Computed values

| Compound | Space group | System | Theory | Remark | Result |
|---|---|---|---|---|---|
| ScGaAl2N4 | Pm | at 4 GPa | DFT-PBEsol | - | volume 11.3 Å³ per atom |
| HfSnSe₂Te₂ | C2/m, monoclinic | under biaxial strain of -1% in the (100) plane | rVV10 | - | distance from Sn to its farthest first-shell neighbor 3.010 Å; lattice strain perpendicular to the (100) planes 1.230 % |
| Au₂TiSe₃ | Imm2, orthorhombic | - | MACE-MPA-0 (machine-learned potential) | - | heat of formation -0.41 eV/atom |
| LaYAgZn | F4̄3m, cubic | - | DFT (LDA) | - | density of states N(E) averaged over approximately EF ± 0.2 eV 1.056 states/eV per atom; average Fermi velocity 3.143 10⁵ m/s |
| Sr2ZnS2F2 | P-4m2 | - | SevenNet-l3i5 (machine-learned potential) | without LO-TO splitting | highest Γ-point phonon frequency 324 cm^-1 |
| TiPt₂S₃Se₃ | P3m1, trigonal | - | HSE06+D3(BJ) | - | heat of formation -0.76 eV/atom |
| GaB4As3PSb | P1 | -0.8% uniaxial strain along [100] | DFT-HSE06 | - | theoretical minimum direct band gap 2.443 eV |
| rubidium bisulfide (RbHS) | Cmcm, orthorhombic | - | AM05 | without LO-TO splitting | highest Γ-point phonon frequency 2567 cm^-1 |
| L12 Ni₃Co | Pm3̄m, cubic | under biaxial strain of +0.8% in the (001) plane | PET-OMat-S (machine-learned potential) | without LO-TO splitting | highest Γ-point phonon frequency 274 cm^-1 |
| Cs₂CaCl₄ | I4/mmm, tetragonal | - | DFT-HSE06 | - | theoretical bandgap energy 6.37 eV |
| La5YO9 | P3m1 | - | r²SCAN+rVV10 | doubtful | conduction-band effective mass 1.38 mₑ |
| Mg₂TiZn₆ | P6/mmm, hexagonal | - | DFT-PBEsol | - | heat of formation -0.13 eV/atom |